First-principles data

PBEsol gives MgCd5S2Te4 [P3m1] a bulk modulus K of 45 GPa.

SevenNet-0 (machine-learned potential) predicts that PrSeCl [#129] has a bulk modulus K of 62 GPa.

rev-vdW-DF2 gives In₃Se₂S [#156] (under 3 GPa pressure) a bulk modulus K of 47 GPa.

PBEsol gives SrS₃ [#113] a bulk modulus K of 46 GPa.

PBEsol0 predicts that Lu₆MoO₁₂ [#148] (fixed Sc₆MoO₁₂ cell) has a bulk modulus K of 287 GPa.

HSEsol predicts that Li₂CaGe [#225] has a bulk modulus K of 42 GPa.

r2SCAN gives La₄InGa₃O₁₂ [#2] a bulk modulus K of 170 GPa.

MACE-MPA-0 (machine-learned potential) predicts that TaCoGe [#215] has a bulk modulus K of 153 GPa.